Compound  System  Method  Remark  sum of the two in-plane components of the infrared intensity per cell [km/mol]
hydroxylated α-cristobalite SiO2(101) (single silanols, 4.9 OH/nm²)  band of the bend of OH bonded to Si (mixed with the Si-O stretch of OH bonded to Si; motion of the slab's own bonds; the higher in wavenumber of 2 such; 4 modes per cell) at the reacting site before the step O-SiMe3* + Al2Me6 → O-Al2Me5* + SiMe4 (earlier: SiMe3(NMe2) binds at O-H and loses NMe2 as HNMe2), 1.6 nm² surface cell  DFT-PBEsol  not checked against measurements; rough, from few k-points  350